Simulation summary

Rh6Mg2C (Fm-3m) | PET-MAD-S 1.6 (machine-learned potential) | heat of formation: -0.3 eV per atom
ZnYAsS (R-3m) | r2SCAN+D3(BJ) | heat of formation: -1.4 eV per atom
Zr2LuY3P6 (Amm2) | PET-OMat-S (machine-learned potential) | heat of formation: -1.5 eV per atom
Mo3Nb2Ta (P4/mmm) | r²SCAN | near-Fermi-level density of states (DOS, window half-width ≈ 0.4 eV): 0.720 states/eV per atom
PtRhWV (Pmmm), strained +4.5% in shear between [100] and [001] | GGA-PBEsol (remark: without LO-TO splitting) | highest phonon wavenumber at q = 0 (without LO–TO splitting): 259 1/cm
BaZn2Si (R-3m) | HSE | average volume per atom: 24 A^3/atom
312 MAX phase Ti3C2Ge, biaxial ε∥ = -1.6%, (0001) plane | GGA-PBEsol | electrical resistivity at 300 K: 15 uOhm cm; vs measured: unstrained Ti3C2Ge (MAX phase, P63/mmc): resistivity = 28 μΩ cm (300 K, residual resistivity ratio 5.6)
CdBePH (P3m1) | LDA | near-Fermi-level density of states (DOS, window half-width ≈ 0.2 eV): 0.175 states/eV per atom | mean Fermi velocity ⟨vF⟩: 5.229 10⁵ m/s